| Compound | Symmetry | Theory | γ_surf [J/m²] |
|---|---|---|---|
| ordered In1.5Al0.5O3 (1 2 0) | Pna2_1, no. 33 | r²SCAN | 1.4 |